{"compound": "hexagonal diamond silicon", "system": "uniaxial strain ε = +0.5% along [11-20]", "method": "modified Tersoff (force field)", "energy relative to the unstrained cell [meV/atom]": 0.281, "uniaxial stress, positive in tension [GPa]": 0.895}
{"compound": "α-Ti", "space_group": "P63/mmc", "method": "r2SCAN meta-GGA", "remark": "without LO-TO splitting", "highest zone-center phonon frequency [cm⁻¹]": 172}
{"compound": "Ag2CuAl", "space_group": "P3m1", "method": "rev-vdW-DF2", "density of states within about 0.2 eV of the Fermi level [states/eV per atom]": 0.284, "mean Fermi velocity [10⁵ m/s]": 8.819}
{"compound": "tetragonal ordered Sn0.5Si0.5O2", "space_group": "I4_1/amd", "method": "RPBE", "calculated band gap [eV]": 2.17}
{"compound": "tetragonal Nb2CuRu", "space_group": "P4/mmm", "method": "PW91", "remark": "without LO-TO splitting", "highest zone-center phonon frequency [cm⁻¹]": 206}
{"compound": "rhombohedral strontium disilicide", "space_group": "R-3m", "method": "DFT (PBE)", "density of states within about 0.2 eV of the Fermi level [states/eV per atom]": 0.208, "mean Fermi velocity [10⁵ m/s]": 4.328}
{"compound": "beta-lutetium borate", "method": "DFT (PBEsol)", "remark": "without LO-TO splitting", "highest zone-center phonon frequency [cm⁻¹]": 1230}
{"compound": "TiMoC", "space_group": "I41md", "method": "PET-OMat-S (machine-learned potential)", "shear modulus (Hill average) [GPa]": 52.93, "Young's modulus (Hill average) [GPa]": 145.8, "elastic constant C11 [GPa]": 408.5, "elastic constant C12 [GPa]": 134.8, "elastic constant C13 [GPa]": 121.0, "elastic constant C33 [GPa]": 256.9}